Calculated properties

We ran r2SCAN+rVV10 on an O atom (in C2H3O2; bonded to C; accepting 2 H bonds from O) of reacted acetic acid (split into C2H3O2 (on Zn) and H (on O)) on hydroxylated wurtzite-phase ZnO(10-10) carrying 3.0 terminal and 3.0 bridging OH with 3.0 co-adsorbed H2O per nm² (coverage 0.75 × 10¹⁴ cm⁻²) (remark: other products may be lower) and found that its bond length O-C is 1.26 Å, its shortest hydrogen-bond length from H to its acceptor (accepted from O) is 1.61 Å and its height above the adsorbate-free surface's top heavy atom is 0.8 Å.
When a freestanding 0.21 nm thick membrane with (11-20) surface orientation, made of trigonal Al3Pd2 [#164] (1 monolayer, 300 K, transport along [0001]) is calculated with r2SCAN meta-GGA (remark: not checked against measurements), the ballistic conductance per width is 3.70 G₀/nm, the ballistic conductance per cross-sectional area is 1.36 ×10¹⁵ S/m², the ratio to the bulk's ballistic conductance per area is 3.12 and the ratio to the bulk's conductivity (at the same constant relaxation time) is 2.95.
We ran r2SCAN+rVV10 on a surface O atom (bonded to 3 Hf, and to Sn of the adsorbate; 1.3 Å below the adsorbate-free surface's top heavy atom) beside the adsorbed product of the step O-Sn(NMe2)3* + H2O → O-Sn(NMe2)2(OH)* + HNMe2 (earlier: Sn(NMe2)4 binds at O-H and loses NMe2 as HNMe2) on (-111)-oriented monoclinic HfO2 after surface hydroxylation (2.3 × 10¹⁴ terminal and 2.3 × 10¹⁴ bridging OH groups/cm²) (coverage 0.76 × 10¹⁴ cm⁻²) (remark: the product may have lower forms) and found that its shortest bond length O-Hf is 2.19 Å, its longest bond length O-Hf is 2.28 Å and its bond length O-Sn (to the adsorbate) is 2.17 Å.
We ran r2SCAN meta-GGA on a pair made of the oxygen self-interstitial and tungsten on the indium site in bixbyite diindium trioxide [#206] (charge +3, C1 symmetry, further mode above the host's phonon bands: the highest of 3, largest on an O with 1 W, 3 In and 6 O as neighbours) and found that its harmonic wavenumber is 758 cm-1.